Calculations on C2H6 bound to hydroxylated bixbyite-phase In2O3(111), areal density of bridging OH 3.4/nm² (intact molecule, surface coverage 0.56 nm^-2) with r2SCAN+rVV10 yield a net Bader charge of the adsorbate of -0.01 e and a ΔE_vac on adsorption of -0.07 eV.

With RPBE//rev-vdW-DF2, we obtain for the reaction HfH(cyclo[CCHCHCHCH])Cp(NH)Cl* → HfH(cyclo[CCHCHCHCH])(NH)Cl* + (Cp)* on Hf/N-terminated HfN(100) an activation energy (Ea) relative to the adsorbed reactant state of 1.71 eV.

Calculations on an intermediate of the gas-phase protolysis SiH(N(CH3)2)3 + HI → SiHI(N(CH3)2)2 + HN(CH3)2 (on the singlet surface, old Si-N bond retained and new H-N bond formed, other reacting bonds absent) with ωB97X-D3(BJ) yield a silicon–nitrogen distance for the bond that the reaction cleaves of 1.85 Å, a MBO(Si–N) for the bond broken during the reaction of 0.81, a hydrogen–iodine distance for the bond that the reaction cleaves of 2.20 Å, a MBO(H–I) for the bond broken during the reaction of 0.50, a Si–I separation for the bond created by the reaction of 4.32 Å and a Si-I Mayer bond order (bond formed by the reaction) of 0.04.

With r2SCAN+rVV10, we obtain for the band of the symmetric C-H stretch of CH2 bonded to two C (one mode per cell) at the reacting site after the step Si-H* + Ru(EtCp)(dmpd) → Si-Ru(EtCp)* + Hdmpd (dmpd = 2,4-dimethylpentadienyl) on H/Si(100)-(2×1) at 1 ML coverage (one H on each dimerized Si) (A_cell = 1.2 nm²) (remark: not checked against measurements; the product may have lower forms) an IR band intensity per simulation cell (electric field along the surface normal) of 15 km/mol.

Calculations on Ru(CH2CHCH2)2(cod) adsorbed on Ru(0001) precovered with 7.5 O per nm² (1.59 nm² cell, cod: 1,5-cyclooctadiene) with r2SCAN+rVV10//rev-vdW-DF2 (remark: the same calculation in rev-vdW-DF2 missed its lab check on clean surfaces; it may split as it lands) yield a shift in adsorption energy vs. the clean surface (positive if weaker) of -0.02 eV.

Calculations on a C atom (in a molecule with no bond to the surface; bonded to 3 H and C; one of 4 alike) of intact adsorbed SiH2(NEt2)2 on hydroxylated α-Al2O3(0001), with 15.3 bridging OH per nm² (coverage 0.73 per nm²) with r2SCAN on r2SCAN+rVV10 geometries yield a net Bader charge of the carbon atom in the ground state of 0.02 e, a Q_Bader of C (final state, incl. core-hole charge) of -1.10 e, an increase in the adsorbate's Bader electron population with the core hole (an overestimate of the charge transfer) of 0.06 and a max–min spread in initial-state C 1s chemical shifts among like atoms of 0.16 eV.

Calculations on a Cl atom (in Cl2MoO2; bonded to Mo; one of 2 alike) of reacted MoO2Cl2 (turned into Cl2FMoO2 (with F from the slab, on F and Ga)) on GaN(10-10), with one F on each top Ga and one H on each top N (coverage 1.01 per nm²) with PBEsol ΔSCF on r2SCAN+rVV10 geometries (remark: its lab check passed, but had no case like this; other products may be lower) yield a Cl 2p3/2 binding energy (referenced to the vacuum level of the adsorbate-free surface, calibrated to one measured line) of 204.56 eV.

Calculations on an O atom (neighbours Zn at 1.94 Å (which has 4 O), Zn at 1.97 Å (3 O), Zn at 2.07 Å (4 O), Zn at 2.17 Å (5 O); 2.73 Å from the defect) at an O vacancy (charge +2; the missing O was bonded to 1 In and 3 Zn; nearest metals Zn at 2.0 Å, Zn at 2.2 Å, In at 2.4 Å, Zn at 2.7 Å and Zn at 3.3 Å) in amorphous In-Zn mixed oxide with a molar In-to-Zn ratio of 1:2 (broadened by 1 eV, energy scale aligned to the experimental peak of ZnO) with r2SCAN with a full core hole (remark: not checked against measurements; a learned potential made the glass; includes a lasting rearrangement of the glass) yield an O K-edge absorption cross section at the 1st of 3 peaks of 0.89 Mb, a σ_abs at O K-edge peak 2 of 3 of 0.59 Mb and an O K-edge XANES peak cross-section (peak 3 of 3) of 0.80 Mb.